α-Al2O3 in R-3c, Be on Al's site, charge +3, Be relaxed off the site by r²SCAN => distance r(Be–O) to the 4th nearest O (counting atoms neighbouring Be or its site before relaxation) 1.71 angstrom, stretching constant k(Be–O) for the 4th nearest O among atoms neighboring Be or its starting site 4.3 eV/Å², distance r(Be–O) to the 5th nearest O (counting atoms neighbouring Be or its site before relaxation) 2.44 angstrom, stretching constant k(Be–O) for the 5th nearest O among atoms neighboring Be or its starting site 1.5 eV/Å², distance r(Be–O) to the 6th nearest O (counting atoms neighbouring Be or its site before relaxation) 2.54 angstrom, stretching constant k(Be–O) for the 6th nearest O among atoms neighboring Be or its starting site 1.3 eV/Å²
cleavage of the Si–N bond in the silicon nitride model cluster SiF₃-NHSiH₃ by aqueous HF₂⁻ in the presence of NH₄⁺, 3 additional explicit water molecules, 1 M preassociated etchant, associative pathway by LC-ωPBE-D3(BJ)/SMD//B3LYP-D4 (remark: this method missed its lab check; the change with temperature is unreliable; rough, as its top isn't a saddle; ωB97M-V's Si-N barriers are far below those from measured etch rates) => base-10 logarithm of the per-bond Eyring rate in s⁻¹ at 80 °C and a pre-associated etchant concentration of 1 mol L⁻¹ 7.4
the reaction SiBrI3* → SiBrI2* + I* on Si-terminated Mo3Si(110) by optB88-vdW//rev-vdW-DF2 (remark: the same calculation in rev-vdW-DF2 missed its lab check; the barrier may be too low, as DFT didn't follow the whole path; it probably has a faster way to split) => Ea from the adsorbed reactant 0.16 eV, ETS − E(gas-phase reactant) -2.33 eV
dissociation of adsorbed CH₃C(CH₂)OH into adsorbed CH₃C(CH)OH and H on Ru(101̄5) by optB88-vdW//rev-vdW-DF2 (remark: not checked against measurements) => energy of reaction with all species adsorbed separately -0.10 eV
amorphous SiO₂ film surface with an areal OH density of 4.1/nm², reaction O-H* + MoCl5 → O-MoCl4* + HCl at a full inhibitor layer of pinacolborane (bound by HBpin + H* → BC6H12O2* + H2; 2.8 per nm²), less one molecule per cell,, in-plane cell area 1.45 nm², pressure of the gas 10 Pa by transition-state theory on HSE06-D3(BJ)//r²SCAN+rVV10 (remark: not checked against measurements; one patch of a glass that a learned potential made; the slab has a lower form; with estimated vibrations) => log10(r_net / s⁻¹) per site at 250 °C, competing reactions neglected -3.2, log10(r_net / s⁻¹) per site at 400 °C, competing reactions neglected -2.6, log10(r_net / s⁻¹) per site at 550 °C, competing reactions neglected -2.3
bare Cu(111), one impact of a neutral 15 eV Ar atom, incident along the normal, aimed at a point 0.1 Å from the highest Cu atom, on a line that passes 0.10 Å from Cu at the top and 1.36 Å from Cu 2.1 Å below the top, slab at 0 K, at the moment of the greatest force on the projectile by r²SCAN (remark: not checked against measurements; one trajectory, not a mean) => potential energy relative to the slab at rest and the projectile at infinity 10.05 eV
a free-standing (001) film of 6 cation layers cut from polar orthorhombic (Pca21) Hf0.5Zr0.5O2, polar axis c, Hf and Zr in alternate planes, at -1.5% biaxial strain, bare, faces named by its polarization as cut by r²SCAN+rVV10 (remark: not checked against measurements) => parent-crystal energy at the film's strain, referenced to the bulk monoclinic P21/c phase at zero strain 63.1 meV per cation
bare Mo(110), reaction InMe3 → InMe2* + Me* (InMe3 = trimethylindium) at a full inhibitor layer of (dimethylamino)trimethylsilane (bound by SiMe3(NMe2) → SiC5H14N* + ½ H2; 2.0 per nm²), 1.54 nm² cell by optB88-vdW//r²SCAN+rVV10 (remark: not checked against measurements; the inhibitors move aside, over an unknown barrier; the top may be a constrained point on the way into the layer) => TS energy relative to separated reactants 0.35 eV
gas-phase abstraction TS for Si(OCH₃)₄ + H → Si(OCH₂)(OCH₃)₃ + H₂, on the doublet potential energy surface by ωB97X-D3(BJ) => breaking C–H bond length 1.34 angstrom, C–H Mayer BO (bond being broken) 0.51, incipient H–H bond length 0.97 angstrom, Mayer bond index of the incipient H–H bond 0.49
low-density a-InGaZnO₄ model with ρ = 5.53 g·cm⁻³, O atom (neighbours Ga at 1.83 Å (which has 4 O), Ga at 1.92 Å (4 O), In at 2.06 Å (5 O); 1.38 Å from the defect) at an O vacancy (charge +2; the missing O was bonded to 1 In, 2 Ga and 1 Zn; nearest metals Ga at 2.1 Å, Ga at 2.2 Å, In at 2.5 Å, Zn at 2.8 Å and Ga at 3.7 Å) by HSE06 on r²SCAN geometries (remark: such values missed their lab check; a learned potential made the glass) => ¹⁷O quadrupolar coupling constant C_Q 4.90 MHz, EFG asymmetry parameter η 0.15
N_Te + V_Te pair on opposite faces of a free-standing 2H-MoTe₂ monolayer by r²SCAN+rVV10+SOC (remark: such values missed their lab check) => (−/2−) defect level above the top of the valence band 1.67 eV, (−/2−) defect level below the bottom of the conduction band -0.63 eV, (-1/-2) transition level referenced to vacuum -3.27 eV
an O vacancy with added N near the interface of amorphous HfO2 on amorphous In2O3, 1.3 Å into the amorphous In2O3 from interface 1 by HISS (remark: one site in one model; not checked against measurements) => Eb(N) at constant q = 0 (vs. free N atom, Eb > 0 means bound) 3.71 eV
wurtzite AlN with La on 8.33% of the cation sites, (0001) film at -1% biaxial strain, one quasi-random Al44La4N48 cell, single domain by r²SCAN+rVV10 (remark: not checked against measurements) => e33 piezoelectric coefficient 1.33 C/m2, e31 piezoelectric coefficient -0.63 C/m2, e15 piezoelectric coefficient -0.51 C/m2, effective thin-film piezoelectric coefficient e31,f -1.05 C/m2
the gas-phase reaction Ru(iPr-amd)2(CO)2 + H2 → RuH(iPr-amd)(CO)2 + HiPr-amd, iPr-amd: N,N'-diisopropylacetamidinato by ωB97M-V//PBE0-D3(BJ) (remark: not checked against measurements; oxidative addition wasn't searched) => enthalpy of activation at 298 K (one step, relative to separated reactants) 120.7 kJ/mol, one-step Gibbs free energy barrier at 298 K and 1 bar relative to the separated reactants 157 kJ/mol, one-step Gibbs free energy barrier at 500 K and 1 bar relative to the separated reactants 181 kJ/mol, one-step Gibbs free energy barrier at 700 K and 1 bar relative to the separated reactants 204 kJ/mol
neutral aqueous hydrolysis of Si(OSiH₃)₂F–OSiH₃ (a cluster mimicking SiO₂) at the Si–O bond, +3 explicit H2O, pure H2O, associative by LC-ωPBE-D3(BJ)/SMD//B3LYP-D4 (remark: this method missed its lab check; in ωB97M-V/SMD it lies below a neighboring minimum, so is no barrier from that side) => Gibbs free energy change at 25 °C from the isolated reactants to the third transition state (transfer of hydrogen) 50.3 kJ/mol
otherwise H-saturated Si(110), reaction GeH3C4H9(g) → GeH2C4H9* + H* (dissociative adsorption) at two bonded surface atoms (bare Si and bare Si), in-plane supercell area 1.25 nm² by HSE06-D3(BJ)//r²SCAN+rVV10 with a CCSD(T) cluster correction (remark: r2SCAN+rVV10 missed its lab check on barriers; other bonds change too; the product isn't quite the equation's) => reverse barrier height Eb,rev 1.31 eV
reaction Al(N(CH3)2)(acac)* → Al(N(CH3)2)* + acac* on Al-terminated θ-CuAl2(001), acac: acetylacetonate by optB88-vdW//rev-vdW-DF2 (remark: this method puts whole depositions too far uphill; the surface itself rearranges) => energy of reaction with all species adsorbed separately 0.36 eV
bare W(110), reaction C2F3O* → CF3* + CO* at a full inhibitor layer of CF3COOH (bound by CF3COOH → C2OF3* + O* + ½ H2; 3.4 per nm²), 1.48 nm² cell by transition-state theory on optB88-vdW//r²SCAN+rVV10 (remark: r2SCAN+rVV10 missed its lab check on layers' densities and losses) => Arrhenius activation energy of the forward reaction at 250 °C 1.79 eV, log10 of the first-order rate constant of the forward reaction in s⁻¹ at 250 °C -4.0, base-10 logarithm of the per-site forward rate in s⁻¹ at 250 °C, assuming no reverse reaction -4.0
gas-phase reaction GaCl2(acac) → GaCl2 + acac, acac: acetylacetonato by a collision-limit estimate on r²SCAN-D4//PBE0-D3(BJ) (remark: not checked against measurements) => upper bound on log10(k∞/s⁻¹) at 200 °C -25.8, upper bound on log10(k∞/s⁻¹) at 300 °C -17.6, upper bound on log10(k∞/s⁻¹) at 400 °C -11.9
dissociative ionization of gaseous AlCl₃(CO) to AlCl₃⁺ + CO + 2e⁻ by electron impact by r²SCAN-D4//ωB97X-D3(BJ) (remark: not checked against measurements) => minimum energy thermochemically required for the reaction at 0 K 11.70 eV
TaN(001)/a-HfO₂/TaN(001) stack with an interstitial O, in the electrode, 3.3 Å from interface 1, 8.0×10¹³ cm⁻² by HSE (remark: one site in one model) => charge state of the O atom by Bader charge partitioning -1.31 e
splitting of a free GeH₃(NiPr₂) molecule into neutral GeH₂(NiPr₂) and H fragments by B2GP-PLYP-D3(BJ)//ωB97X-D3(BJ) (remark: not checked against measurements) => bond dissociation energy (BDE) at 0 K 3.25 eV
gaseous TaF4(NH2)⁻, doublet, anion of: amidotetrafluorotantalum by ωB97X-D3(BJ) => Ta partial atomic charge (Hirshfeld) 0.58 e, lowest net atomic charge on F from Hirshfeld population analysis -0.37 e, most positive Hirshfeld charge on a single F atom -0.30 e, total Hirshfeld charge of the coordinated NH2 group -0.22 e, unpaired spin population on tantalum from Hirshfeld analysis 0.80, lowest Hirshfeld spin population among the fluorine atoms 0.01
gaseous ZrF4(NHMe2)⁺, doublet, in loosely held pieces, cation of: (dimethylamine)tetrafluorozirconium by ωB97X-D3(BJ) => Zr partial atomic charge (Hirshfeld) 1.10 e, lowest net atomic charge on F from Hirshfeld population analysis -0.25 e, most positive Hirshfeld charge on a single F atom -0.24 e, unpaired spin population on zirconium from Hirshfeld analysis 0.00, Hirshfeld atomic spin population of each F 0.00
F* + H₂* → H* + HF* on Ir(111) by RPBE//rev-vdW-DF2 (remark: a stray imaginary mode, so a lower structure may lie near; no saddle was found on the path) => peak energy of the proposed reaction pathway with respect to the separately adsorbed reactants 0.02 eV
the reaction CH3CH2CH3* → CH3CH2CH2* + H* on Si-terminated tetragonal WSi2(112) by harmonic transition-state theory on RPBE//rev-vdW-DF2 => log10 of the site-normalized backward rate constant in s⁻¹ at unit coverages, 300 °C -6.7, base-10 logarithm of the reactive sticking coefficient at 300 °C -18.2
Rh(111) (clean surface), C atom (bonded to H, 2 C and Ru; C-C 1.45 to 1.46 Å, C-Ru 2.09 Å) of intact adsorbed Ru(EtCp)2, surface concentration Γ = 1.01 nm⁻² by r²SCAN ΔSCF on r²SCAN+rVV10 geometries (remark: its lab check passed, but had no case like this; partly dissociated, with a bond stretched by over 18%) => binding energy Eb of the carbon 1s level with respect to the Fermi energy after calibration to one experimental line 284.08 eV
wurtzite AlN with Mg on 4.17% of the cation sites and O on 4.17% of the anion sites, stress-free, one quasi-random Al46Mg2N46O2 cell, lowest unconstrained path found for polarization reversal in 48 formula units by r²SCAN+rVV10 => VTS per cation 21.23 Å³, c/a (TS) 1.606, calculated VBM–CBM gap (at the transition state) 4.0 eV
amorphous InGaZnO_x (In/Ga/Zn molar ratio 2/2/1), Ga atom (bonded to 5 O; 2.38 Å from the defect) at interstitial H (charge -1; as a hydroxyl; nearest metals Ga at 2.4 Å, Zn at 2.6 Å, Zn at 2.6 Å, In at 2.8 Å and Ga at 2.9 Å) by HSE06 on r²SCAN geometries (remark: such values missed their lab check; a learned potential made the glass; it may ionize in a larger cell; metals trap two of the electrons, and in HSE06 such forms are almost never as stable as charge +1) => ⁷¹Ga quadrupolar coupling constant C_Q 17.6 MHz
first intermediate in the aqueous cleavage of the Si-N bond of Si(SiH3)(NH2)2-NHSiH3 (a cluster model of silicon-rich nitride) by HF, 3 further explicit waters, etchant at 1 mol/L, associative path; at this point: adduct by B3LYP-D4/C-PCM => distance between the central Si and the leaving N 1.737 angstrom, silicon–fluorine distance in the new bond 1.759 angstrom, bond angle between the newly attached and departing groups 90 degrees
(314̄3) twin in WC-type MoP by GGA-PBEsol (remark: not checked against measurements) => separation energy 3.23 J/m2
bare TiN(100), N atom (bonded to 2 C and Hf, and to Ti of the surface; N-C 1.46 to 1.47 Å, N-Hf 2.29 Å, N-surface Ti 2.28 Å; one of 2 alike) of intact adsorbed HfCp(NMe2)3, coverage 0.86 per nm² by PBEsol ΔSCF on r²SCAN+rVV10 geometries (remark: its lab check passed, but had no case like this; the hole is probably overscreened in this small cell) => binding energy Eb of the nitrogen 1s level with respect to the Fermi energy after calibration to one experimental line 399.19 eV, N 1s relative binding energy (substrate line set to zero) 1.76 eV